Simulation summary

Calculations on Li(110) on Ni2Si(101) (Co2Si structure) with r²SCAN+rVV10 (remark: this method failed its lab check) yield a work of adhesion (at most twice the metal's surface energy) of 1.21 J/m².
Calculations on Cd(0001) on Al-terminated Nb2AlC(0001) (211 MAX structure) with r²SCAN+rVV10 yield a work of adhesion (at most twice the metal's surface energy) of 1.03 J/m².
With r²SCAN+rVV10, we obtain for Ca(111) on ZrO2(001) (tetragonal zirconia structure) (remark: this method failed its lab check) a work of adhesion (at most twice the metal's surface energy) of 1.00 J/m².
Calculations on Pt(111) on B-terminated TiB2(0001) (aluminium diboride structure) with r²SCAN+rVV10 (remark: this method failed its lab check) yield a work of adhesion (at most twice the metal's surface energy) of 3.56 J/m².
Calculations on Bi(0001) on PtSi(111) (MnP structure) with r²SCAN+rVV10 yield a work of adhesion (at most twice the metal's surface energy) of 0.71 J/m².